- the gas-phase dissociative ionization e⁻ + AlCl3(PMe3) → AlCl2(PMe3) + Cl⁺ + 2 e⁻: PBE0-D3(BJ)//ωB97X-D3(BJ) (remark: not checked against measurements) thermochemical threshold energy at 0 K 18.14 eV
- methyl-terminated amorphous SiO2 with residual OH (2.8 Si-CH3 and 1.4 OH per nm²), a model of SiOCH, reaction O-H* + Si2Cl6 → O-Si(SiCl3)Cl2* + HCl at a full inhibitor layer of (dimethylamino)trimethylsilane (bound by SiMe3(NMe2) + H* → SiC3H9* + C2H7N; 0.7 per nm²), 1.45 nm² cell, gas at 10 Pa: transition-state theory on optB88-vdW//r2SCAN+rVV10 (remark: not checked against measurements; one patch of a glass that a learned potential made; the slab may have a lower form; with estimated vibrations) log10 of the net rate per site in s⁻¹, ignoring competing reactions (250 °C) -8.5, log10 of the net rate per site in s⁻¹, ignoring competing reactions (400 °C) -7.0, log10 of the net rate per site in s⁻¹, ignoring competing reactions (550 °C) -6.0
- Ti2AlC in P63/mmc, interstitial Ag: RPBE on r2SCAN geometries (remark: not checked against measurements) solution energy (against bulk Ag) 1.27 eV
- the aqueous cleavage of the Si-O bond of Si(CH3)3-OSi(OH)3 (a cluster model of a silylated oxide or low-k film) by OH⁻, 3 further explicit waters, etchant at 1 mol/L, associative path: DLPNO-CCSD(T)/CBS//B3LYP-D4 plus ωB97M-V/SMD solvation (remark: this method missed its lab check) Gibbs energy barrier at 25 °C (largest rise from the reactants or any minimum reached first) 86.2 kJ/mol, log10 of the Eyring rate per bond in s⁻¹ (25 °C, 1 mol/L of etchant) -2.3
- bromellite (beryllium monoxide), yttrium at the beryllium position (Y_Be): DD-RSH-CAM (remark: the host's gap may be too wide; the carriers may be the host's own; this method missed its lab check) transition level above valence band (+1/0) 9.16 eV, transition level below conduction band (+1/0) 2.52 eV
- elementary step CH3C(CH3)NC* → CH3C(CH2)NC* + H* on NiSi(111) (Ni/Si termination, Si precoverage 13.0 nm⁻²), 1.16 nm² cell: harmonic transition-state theory on rev-vdW-DF2 (remark: this method missed its lab check on clean surfaces' barriers; the surface itself rearranges) log10 of the backward rate constant in s⁻¹ (300 °C, per site at unit coverages) 4.5
- Si(001) 2×1 surface without co-adsorbates, reaction Cl* + H* → HCl(g) (recombinative desorption) at the two atoms of one dimer (Si-Cl and Sn-H), 2.36 nm² cell: rev-vdW-DF2//r2SCAN+rVV10 (remark: r2SCAN+rVV10 missed its lab check on barriers) activation barrier 1.61 eV, reverse barrier (from the adsorbed products) 0.14 eV, overall barrier (largest rise from any state to a later one, desorption included) 1.79 eV
- the gas-phase reaction Ru(C2H5)Cp(CO) + B(OH)(OSiH3)2 → RuH(OB(OSiH3)2)(C2H5)Cp(CO), second reactant: a molecular model of boron's hydroxyl; surface modeled: silica: PW6B95-D3(BJ)//ωB97X-D3(BJ) (remark: not checked against measurements; a species has a lower, rearranged form) reaction enthalpy at 298 K 38.5 kJ/mol